Simulation summary

At the r2SCAN level, Cd5ZnO6 (C2/m) shows an effective hole mass along a direction 29° from the a axis of 0.83 mₑ, a mh* (29° from c*) of 1.2 mₑ and a hole mass along the b-axis of 1.7 mₑ.